Simulation summary

We ran r²SCAN with independent particles and HSE06's gap, at 589 nm on cadmium(II) sulfate (space group #63) (gap: HSE06, wavelength: 589, thickness: 500) and found that its index of refraction at λ = 589 nm (if hν is below the direct bandgap) is 1.72 and its Δn at 589 nm (for hν < direct Eg) is 0.017.